DFT results

Compound & Symmetry & Method & Bulk modulus [GPa] \\
\hline
orthorhombic BaSrZnP₂ & Cmc2₁ & r2SCAN+rVV10 & 49 \\